Computed values

compound, symmetry, system, method, remark, result
tetragonal Al5Rh4Co, "P4/m, tetragonal", -, PBEsol, -, electronic DOS in a window of about ±0.2 eV centered on the Fermi energy 0.320 states/eV per atom; arithmetic mean of the Voigt and Reuss shear moduli 111.7 GPa; Hill-averaged Young's modulus 284.4 GPa; C11 355.0 GPa; C12 122.0 GPa; C13 148.8 GPa
hexagonal CoB (cobalt monoboride), "P6_3/mmc, hexagonal", -, r²SCAN+SOC, -, electronic DOS in a window of about ±0.2 eV centered on the Fermi energy 0.184 states/eV per atom
BaPdIn2, Cmcm, -, PBEsol, -, electronic DOS in a window of about ±0.2 eV centered on the Fermi energy 0.668 states/eV per atom
hexagonal Cu6TaTi2, "P6/mmm, hexagonal", -, PBEsol, -, electronic DOS in a window of about ±0.2 eV centered on the Fermi energy 0.491 states/eV per atom; arithmetic mean of the Voigt and Reuss shear moduli 76.72 GPa; Hill-averaged Young's modulus 199.9 GPa; C11 307.6 GPa; C12 120.3 GPa; C13 89.04 GPa
orthorhombic Ti4N3O, "Cmmm, orthorhombic", -, LDA, -, electronic DOS in a window of about ±0.2 eV centered on the Fermi energy 0.381 states/eV per atom
trigonal Pt3S2Se4, "P-3m1, trigonal", -, rVV10, -, electronic DOS in a window of about ±0.2 eV centered on the Fermi energy 0.222 states/eV per atom; arithmetic mean of the Voigt and Reuss shear moduli 31.62 GPa; Hill-averaged Young's modulus 78.81 GPa; C11 167.6 GPa; C12 54.47 GPa; C13 33.36 GPa
orthorhombic CuPt2W, "Pmmm, orthorhombic", -, HSE06, -, "electronic DOS in a window of about ±0.2 eV centered on the Fermi energy 0.513 states/eV per atom; average band velocity magnitude at EF 5.744 10⁵ m/s; arithmetic mean of the Voigt and Reuss shear moduli 115.0 GPa; Hill-averaged Young's modulus 301.7 GPa; Voigt-Reuss-Hill Poisson ratio ν_VRH 0.311; speed of sound (longitudinal, polycrystalline) 4.776 km/s"
rhombohedral RuSrBa2O6, "R-3, rhombohedral", -, AM05, not the ground state, electronic DOS in a window of about ±0.2 eV centered on the Fermi energy 0.569 states/eV per atom; spin polarisation of the electronic states near the Fermi level 85.59 %; highest spin magnetic moment among all atomic sites 1.216 μ_B
orthorhombic BaAsF, "Cmcm, orthorhombic", "biaxial ε∥ = +1%, (001) plane", r²SCAN+SOC, doubtful, electronic DOS in a window of about ±0.2 eV centered on the Fermi energy 0.166 states/eV per atom
trigonal NbHf3C2Si2, "P3m1, trigonal", -, PBEsol+SOC, -, electronic DOS in a window of about ±0.2 eV centered on the Fermi energy 0.459 states/eV per atom
Nb4WC2N3, P-6m2, -, r²SCAN+SOC, -, electronic DOS in a window of about ±0.2 eV centered on the Fermi energy 0.347 states/eV per atom
orthorhombic AgAuTi4, "Cmmm, orthorhombic", -, HSE06, -, "electronic DOS in a window of about ±0.2 eV centered on the Fermi energy 0.325 states/eV per atom; arithmetic mean of the Voigt and Reuss shear moduli 67.09 GPa; Hill-averaged Young's modulus 173.2 GPa; Voigt-Reuss-Hill Poisson ratio ν_VRH 0.290; speed of sound (longitudinal, polycrystalline) 5.295 km/s; isotropic aggregate VS 2.878 km/s"
MgNbRuNi, F-43m, -, HSEsol, -, electronic DOS in a window of about ±0.2 eV centered on the Fermi energy 0.679 states/eV per atom; average band velocity magnitude at EF 4.138 10⁵ m/s
tetragonal V2Se, "P4/nmm, tetragonal", -, rVV10, -, electronic DOS in a window of about ±0.2 eV centered on the Fermi energy 0.891 states/eV per atom
Pt2B, P63/mmc, -, MS-B86bl, -, electronic DOS in a window of about ±0.2 eV centered on the Fermi energy 0.567 states/eV per atom; energy difference ΔE with respect to the Pnnm phase 38.98 meV/atom
SrCa2Au3, P4/mmm, on the lattice of SrCa2Zn3, HSE06, -, electronic DOS in a window of about ±0.2 eV centered on the Fermi energy 0.672 states/eV per atom
trigonal CuZnLaCa, "P3m1, trigonal", -, HSE06, -, electronic DOS in a window of about ±0.2 eV centered on the Fermi energy 0.695 states/eV per atom
monoclinic LaSrO4, "Cm, monoclinic", "biaxial ε∥ = +0.75%, (100) plane", WC, "doubtful: the average over energy may be far from the value at the Fermi level itself, and can even change the other way", electronic DOS in a window of about ±0.2 eV centered on the Fermi energy 1.134 states/eV per atom
hexagonal W2N (ditungsten nitride), "P6_3/mmc, hexagonal", "biaxial ε∥ = +4.5%, (10-10) plane", HSE06, -, electronic DOS in a window of about ±0.2 eV centered on the Fermi energy 0.389 states/eV per atom; total energy per atom referenced to zero strain 84.90 meV/atom; mean in-plane stress (negative in compression) 22.43 GPa
monoclinic In2AlSe2P2, "C2/m, monoclinic", -, HSE03, -, electronic DOS in a window of about ±0.2 eV centered on the Fermi energy 0.272 states/eV per atom
tetragonal Hg2Mg2Ca, "I4/mmm, tetragonal", -, r²SCAN, -, electronic DOS in a window of about ±0.2 eV centered on the Fermi energy 0.489 states/eV per atom
tetragonal Cu2AgAsTe4, "I-42m, tetragonal", "biaxial ε∥ = -1.6%, (001) plane", r²SCAN, -, electronic DOS in a window of about ±0.2 eV centered on the Fermi energy 0.226 states/eV per atom; total energy per atom referenced to zero strain 2.659 meV/atom; mean in-plane stress (negative in compression) -0.926 GPa
PtPdAgGa, P4mm, on the lattice of PtPdAgAl, HSE06, -, electronic DOS in a window of about ±0.2 eV centered on the Fermi energy 0.212 states/eV per atom; average band velocity magnitude at EF 11.53 10⁵ m/s
rhombohedral ZnSrBaSi, "R3m, rhombohedral", fixed BaSrZnAl cell, HSE06, -, electronic DOS in a window of about ±0.2 eV centered on the Fermi energy 0.334 states/eV per atom; average band velocity magnitude at EF 2.314 10⁵ m/s
trigonal SnGe2, "P-3m1, trigonal", "biaxial ε∥ = -1%, (0001) plane", HSE12, -, electronic DOS in a window of about ±0.2 eV centered on the Fermi energy 0.013 states/eV per atom; total energy per atom referenced to zero strain 2.464 meV/atom; mean in-plane stress (negative in compression) -1.520 GPa
tetragonal LiPt2Y, "I4/mmm, tetragonal", -, M06-SX, -, electronic DOS in a window of about ±0.2 eV centered on the Fermi energy 0.238 states/eV per atom; average band velocity magnitude at EF 10.17 10⁵ m/s
orthorhombic Ga3AlAsBi3, "Pmm2, orthorhombic", -, LDA, -, electronic DOS in a window of about ±0.2 eV centered on the Fermi energy 0.061 states/eV per atom
tetragonal AuCo2Si2, "P4/mbm, tetragonal", -, LAK, -, electronic DOS in a window of about ±0.2 eV centered on the Fermi energy 0.309 states/eV per atom
cubic Ba2As, "Fm-3m, cubic", -, r²SCAN, -, electronic DOS in a window of about ±0.2 eV centered on the Fermi energy 0.613 states/eV per atom; average band velocity magnitude at EF 4.107 10⁵ m/s; arithmetic mean of the Voigt and Reuss shear moduli 12.18 GPa; Hill-averaged Young's modulus 32.08 GPa; C11 59.26 GPa; C12 14.32 GPa
Ti3AgN, P63/mmc, -, MS2, -, electronic DOS in a window of about ±0.2 eV centered on the Fermi energy 0.781 states/eV per atom
orthorhombic Mo5Cu, "Cmmm, orthorhombic", fixed TiMo5 cell, r²SCAN+SOC, -, electronic DOS in a window of about ±0.2 eV centered on the Fermi energy 1.085 states/eV per atom
monoclinic ordered SrMgAgSi1.5Ge0.5, "C2, monoclinic", -, r²SCAN, -, electronic DOS in a window of about ±0.2 eV centered on the Fermi energy 0.217 states/eV per atom